ZnSn3O4, sheet
functional: PBEsol
remark: doubtful
electron affinity: 2.80 eV

GeBiSbS4, sheet, +0.5% biaxial strain in its plane
functional: r2SCAN+rVV10
remark: doubtful
electron affinity: 5.00 eV

Bi2S3, sheet
functional: WC
electron affinity: 5.62 eV

Hf3S5Te, sheet
functional: PBEsol
electron affinity: 4.97 eV

Hf2Zr2S3Se5, sheet
functional: HSE06
electron affinity: 4.96 eV

Sn2TeSe, sheet
functional: PBE
electron affinity: 3.42 eV

Sc2SeTe2, sheet, +1% uniaxial strain in its plane, at right angles to a shortest lattice vector
functional: HSE06
electron affinity: 4.31 eV

InGa5Te5Se, sheet, +0.75% biaxial strain in its plane
functional: PBEsol
remark: doubtful
electron affinity: 3.87 eV